AlN(10-10), with one F on each top Al and one H on each top N, surface N atom (bonded to 4 Al; 2.5 Å below the surface's top heavy atom; one of 6 alike) / PBEsol ΔSCF on r2SCAN+rVV10 geometries (remark: its lab check passed, but had no case like this) / N 1s binding energy (referenced to the vacuum level, calibrated to one measured line) 403.62 eV / N 1s core-level shift with respect to the substrate line 0.11 eV
hydroxylated anatase TiO2(001), with 4.7 terminal OH per nm², N atom (in C4H12N2Ti; bonded to 2 C and Ti, and to Ti of the surface) of the adsorbed product of the step O-H* + O-Ti(NMe2)3* → (O)2Ti(NMe2)2* + HNMe2 (earlier: Ti(NMe2)4 binds at O-H and loses NMe2 as HNMe2), coverage 0.78 per nm² / HSE06 ΔSCF on r2SCAN+rVV10 geometries (remark: its lab check passed, but had no case like this; the real surface's full reconstruction is left out; the product may have lower forms) / nitrogen 1s ionisation energy referred to the adsorbate-free surface's vacuum level after calibration against a single measured line 403.80 eV
Ru(0001) slab with an ordered (2×2) overlayer of O adatoms in threefold hcp positions (¼ monolayer), N atom (in FN; bonded to F, and to 3 Ru of the surface) of reacted NF3 (split into FN (on Ru) and 2 × F (on Ru)), adsorbed at an areal density of 0.99/nm² / RPBE ΔSCF on r2SCAN+rVV10 geometries (remark: its lab check passed, but had no case like this; other products may be lower) / N 1s core-level binding energy (CLBE, Fermi-level reference, aligned to one measured peak) 399.05 eV
amorphous InGaZnO₄ with 6.9 OH groups/nm², N atom (bonded to 2 C and Si; accepting an H bond from O) of intact adsorbed SiH(NMe2)3, adsorbed at an areal density of 0.86/nm² / PBEsol ΔSCF on r2SCAN+rVV10 geometries (remark: its lab check passed, but had no case like this; one small patch, and a learned potential made the glass; the surface is metastable, as it has a lower form; at best metastable, as a reacted form is lower) / nitrogen 1s ionisation energy referred to the adsorbate-free surface's vacuum level after calibration against a single measured line 403.40 eV
clean Si(100)-p(2×2) with buckled dimers, N atom (bonded to 2 C and Ta, and to Si of the surface; N-C 1.48 Å, N-Ta 2.47 Å, N-surface Si 1.89 Å) of intact adsorbed Ta(NMe2)5, adsorbed at an areal density of 0.85/nm² / r2SCAN ΔSCF on r2SCAN+rVV10 geometries (remark: its lab check passed, but had no case like this; partly dissociated, with a bond stretched by over 18%; at best metastable, as a reacted form is lower) / nitrogen 1s ionisation energy referred to the adsorbate-free surface's vacuum level after calibration against a single measured line 404.71 eV
NH₂/H-terminated GaN(10-10) (one NH₂ on each top-layer Ga, one H on each top-layer N), surface N atom (bonded to 2 H and Ga, and to Mo of the adsorbate; 0.2 Å above the adsorbate-free surface's top heavy atom) beside the adsorbed product of the step N-H* + MoO2Cl2 → N-MoO2Cl* + HCl, adsorbed at an areal density of 1.01/nm² / r2SCAN ΔSCF on r2SCAN+rVV10 geometries (remark: its lab check passed, but had no case like this; the product may have lower forms) / nitrogen 1s ionisation energy referred to the adsorbate-free surface's vacuum level after calibration against a single measured line 402.81 eV / N 1s core-level shift with respect to the substrate line 1.74 eV / initial-state contribution to the substrate-referenced nitrogen 1s binding-energy shift 0.54 eV / N 1s final-state shift vs. the substrate line 1.20 eV
bare Ir(111), N atom (bonded to H and 2 C, and to Ir of the surface) of intact adsorbed pyrrole, coverage 0.98 per nm² / r2SCAN ΔSCF on r2SCAN+rVV10 geometries (remark: its lab check passed, but had no case like this) / N 1s core-level binding energy (CLBE, Fermi-level reference, aligned to one measured peak) 400.26 eV
α-cristobalite SiO₂(101) slab with single (Q3) silanols at a coverage of 4.9 nm⁻², N atom (in C6H18HfN3; bonded to 2 H and Hf; accepting an H bond from O) of the adsorbed product of the step O-Hf(NEtMe)3* + NH3 → O-Hf(NH2)(NEtMe)2* + HNEtMe (earlier: Hf(NEtMe)4 binds at O-H and loses NEtMe as HNEtMe), adsorbed at an areal density of 0.61/nm² / HSE06 ΔSCF on r2SCAN+rVV10 geometries (remark: its lab check passed, but had no case like this; the product may have lower forms) / nitrogen 1s ionisation energy referred to the adsorbate-free surface's vacuum level after calibration against a single measured line 403.47 eV
bare (0001) β-Si₃N₄, surface N atom (bonded to H and 2 Si; 0.3 Å below the adsorbate-free surface's top heavy atom) beside reacted EtOH (split into C2H5O (on Si) and H (on N)), adsorbed at an areal density of 0.67/nm² / r2SCAN ΔSCF on r2SCAN+rVV10 geometries (remark: its lab check passed, but had no case like this; the surface is metastable, as it has a lower form; other products may be lower) / nitrogen 1s ionisation energy referred to the adsorbate-free surface's vacuum level after calibration against a single measured line 403.40 eV / N 1s core-level shift with respect to the substrate line 0.77 eV / initial-state contribution to the substrate-referenced nitrogen 1s binding-energy shift 0.18 eV / N 1s final-state shift vs. the substrate line 0.59 eV
(111) surface of TiN with a full NH overlayer where the next nitrogen layer would lie, surface N atom (bonded to H and 3 Ti, and to Hf of the adsorbate; 0.1 Å above the adsorbate-free surface's top heavy atom; one of 2 alike) beside the adsorbed product of the step N-H* + Hf(NMe2)4 → N-Hf(NMe2)3* + HNMe2, adsorbed at an areal density of 1.08/nm² / PBEsol ΔSCF on r2SCAN+rVV10 geometries (remark: its lab check passed, but had no case like this; an idealized termination; the product may have lower forms) / N 1s core-level binding energy (CLBE, Fermi-level reference, aligned to one measured peak) 397.03 eV / N 1s core-level shift with respect to the substrate line -0.40 eV
Mo(110)-(2×1) with 0.5 ML of O in threefold hollow sites, N atom (bonded to 2 C and Hf; one of 2 alike) of intact adsorbed Hf(NMe2)4, adsorbed at an areal density of 0.89/nm² / RPBE ΔSCF on r2SCAN+rVV10 geometries (remark: its lab check passed, but had no case like this; partly dissociated, with a bond stretched by over 18%; at best metastable, as a reacted form is lower; the hole is probably overscreened in this small cell) / N 1s core-level binding energy (CLBE, Fermi-level reference, aligned to one measured peak) 398.00 eV
bare wurtzite ZnO(10-10), N atom (in C2H6N; bonded to 2 C, and to Zn of the surface) of the adsorbed product of the step Hf(NMe2)4 → Hf(NMe2)3* + NMe2*, coverage 0.75 per nm² / HSE06 ΔSCF on r2SCAN+rVV10 geometries (remark: its lab check passed, but had no case like this; the product may have lower forms) / nitrogen 1s ionisation energy referred to the adsorbate-free surface's vacuum level after calibration against a single measured line 402.24 eV